Computed values

We ran PBEsol on AgGe2P3 in Cc and found that its energy of formation is 0.00 eV/atom.

When a neutral Ba vacancy (site 1 of 2) in Ba3NiSb2O9 in P-3m1 (30-atom cell) is calculated with r2SCAN, the mean outward shift of the defect site's first shell of neighbours is 0.049 Å and the largest shift of a host atom is 0.197 Å.

We ran HSE06 on a neutral Mg vacancy in Ga3Mg in I4/mmm, #139 (36-atom cell) and found that its density of states within about 0.4 eV of the Fermi level is 0.343 states/eV per atom.

We ran HSEsol on the Zn5Ir4 (110) surface in I4/mmm, #139 (11.2 Å film) and found that its calculated band gap is 0.00 eV.

We ran r²SCAN+D3(BJ) on a sheet of Sn3NbS8 in C2/m, #12 (2 layers) (remark: doubtful: the cells may differ in a second way, such as a distortion that only some of them made, so their differences needn't come from the stated change) and found that its work function is 5.79 eV.

We ran r²SCAN+rVV10 on the (010) surface of Ba2Cu2HfS5 in C2/m (7.8 Å film) and found that its electron affinity is 2.70 eV.

When the Nb5Ta4Hf (101) surface in P4/mmm, #123 (12.9 Å film) is calculated with HISS, the density of states within about 0.2 eV of the Fermi level is 0.891 states/eV per atom.

We ran PBEsol on Zr6NiSi5 in Amm2 (middle pair) (remark: doubtful) and found that its interaction energy of the pair (negative for attraction) is 0.417 eV.

We ran BEEF-vdW on a sheet of SnPbS2 in P21/c, #14 (3 layers) and found that its electron affinity is 3.29 eV.

When vanadium incorporated on the Ti sublattice in a sheet of TiS2I2 (1 in 8) is calculated with r²SCAN+D3(BJ), the electron affinity is 5.02 eV.

When the (001) surface of Au3Ag2In2 in C2/m (13.2 Å film) is calculated with PBEsol, the density of states within about 0.2 eV of the Fermi level is 0.307 states/eV per atom.

When LiNbO3-type ZnGeO3 is calculated with PBEsol, the calculated band gap is 1.64 eV.

We ran r²SCAN+D3(BJ)-ATM on rock-salt ScS in Fm-3m and found that its density of states within about 0.4 eV of the Fermi level is 0.494 states/eV per atom.

When the ZnAgAu2 (110) surface in P4/mmm, #123 (8.3 Å film) is calculated with r²SCAN+SOC, the surface energy is 1.01 J/m2.

We ran HSE06 on Ni3PdPtFe3 in P4mm, #99 and found that its density of states within about 0.4 eV of the Fermi level is 0.368 states/eV per atom, its spin polarisation near the Fermi level is -55.65 % and its largest spin moment on one atom is 3.506 μB.

When PdK2H3Cl in Amm2, #38 is calculated with HSE06, the volume is 20.0 Å³/atom.

We ran PBEsol on SrZn3Ga9 in P-1 and found that its density of states within about 0.4 eV of the Fermi level is 0.344 states/eV per atom.

When Mg substituting for Zn (site 3 of 3) in CdHg4Zn3S8 in P3m1 (1 in 9) is calculated with PET-OMAD-S (machine-learned potential), the substitution energy is -1.36 eV.

When the FeSc3C4 (100) surface in Immm, #71 (5.0 Å film) is calculated with HISS (remark: doubtful: it includes the strain energy of another functional's geometry), the surface energy is 2.10 J/m2.

We ran PBEsol on Na2KSb in Fm-3m, #225 and found that its lattice constant a is 7.686 Å, its density is 3.026 g/cm³, its mean distance to the nearest neighbour is 3.328 Å and its shortest distance between two atoms is 3.328 Å. Experiment gives it a = 7.723 Å (DO3 type, cubic).

When the Cr4Mo3 (110) surface in I4/mmm, #139 (10.5 Å film) is calculated with LDA (remark: doubtful: it includes the strain energy of another functional's geometry), the surface energy is 3.33 J/m2.

When a neutral Al vacancy (12-fold site) in Al3Pt in Cmcm, #63 (32-atom cell) is calculated with MS-B86bl, the density of states within about 0.4 eV of the Fermi level is 0.305 states/eV per atom.

When RaSb2O6 in C2/m, #12 is calculated with PET-MAD-S 1.6 (machine-learned potential), the volume is 16.5 Å³/atom.

We ran optPBE-vdW on the (0001) surface of Ba3MnN3 in P63/m (10.9 Å film) (remark: doubtful: it includes the strain energy of another functional's geometry) and found that its surface energy is 0.55 J/m2.